## clean Mo(110), C atom (bonded to H, N and C, and to Mo of the surface; one of 2 alike) of intact adsorbed imidazole, adsorbed at an areal density of 0.89/nm²
PBEsol ΔSCF on r2SCAN+rVV10 geometries results
remark: its lab check passed, but had no case like this
binding energy Eb of the carbon 1s level with respect to the Fermi energy after calibration to one experimental line: 284.81 eV

## amorphous InGaZnO4 with a low mass density of 5.24 g cm⁻³, O atom (bonded to 1 In, 1 Ga and 1 Zn at 1.91 to 2.17 Å), melt-quench model no. 1, without defects
HSE06 on r2SCAN geometries results
remark: such values missed their lab check; a learned potential made the glass
nuclear quadrupole coupling constant C_Q of ¹⁷O: 4.84 MHz

## gaseous W(CO)(NH3), name: ammine(carbonyl)tungsten
ωB97M-V//ωB97X-D3(BJ) results
multiplicity of the most stable spin state: 5

## an isolated pair of neutral Re and Hg atoms, lowest electronic state found, spin-unrestricted
scalar-relativistic LDA results
remark: unlike r2SCAN's
net unpaired electron count at an internuclear distance of 0.7 Å: 1
net unpaired electron count at an internuclear distance of 0.8 Å: 1